At the rev-vdW-DF2//r²SCAN+rVV10 level, the etch step (*O)3SiF + HCl(g) → (*O)2SiClF + *OH (HCl breaking the Si-O back bond) on OH-covered SiO₂ (101) surface (α-cristobalite model) with 4.9 (Si-O)3Si-OH groups per nm² (1.63 nm² cell) (remark: not checked against measurements) shows an adsorption energy before reaction (negative if bound) of -0.46 eV, a reaction energy (from the separated reactants to the product) of 0.87 eV and a reaction energy (from the separated reactants to the product, at the best site found) of 0.13 eV.
According to r²SCAN+rVV10, the etch step F2(g) → F (on a further Si) + F (on a further Si and a further Si), with the surface's Si-Si parted (the first reaction of F2 near the Si-Si dimer bond of (*Ge)2(*SiF)SiF; Ge in place of two of the site's Si neighbours) on silicon (100)-(2×1) with a single fluorine on each dimer atom (1.18 nm² cell) (remark: not checked against measurements) has an adsorption energy before reaction (negative if bound) of -0.23 eV and a reaction energy (from the separated reactants to the product) of -5.91 eV.
According to HSE06-D3(BJ)//r²SCAN+rVV10 with a ωB97M-V cluster correction, the etch step (*Ge)(*GeH)(*Si)SiH + Cl2(g) → (*Ge)(*Si)SiHCl + *GeHCl (Cl2 breaking the Si-Ge dimer bond) on Si0.5Ge0.5(100)-(2×1), with one H on each dimer atom (at a site where one Si atom starts bonded to H at 1.49, Si at 2.36, Ge at 2.40, Ge at 2.45 Å, 1.22 nm² cell) (remark: not checked against measurements; one random arrangement of the alloy) has an adsorption energy before reaction (negative if bound) of -0.15 eV and a reaction energy (from the separated reactants to the product) of -3.36 eV.
According to rev-vdW-DF2//r²SCAN+rVV10, the reaction N-SiH3* + NH3 → N-SiH2(NH2)* + H2 (co-reactant's ligand exchange; following N-H* + SiH3(NiPr2) → N-SiH3* + HNiPr2; the grafted Si is bonded to one NH of the surface) on β-Si₃N₄(0001) surface with 6.0 NH₂/nm² and 6.0 NH/nm² (1.50 nm² cell) (remark: not checked against measurements) has an adsorption energy before reaction (negative if bound) of -0.23 eV, a reaction energy (from the separated reactants to the separated products) of -0.47 eV, a reaction energy (from the separated reactants to the adsorbed products, before desorption) of -0.54 eV and a desorption energy of the gaseous product of 0.07 eV.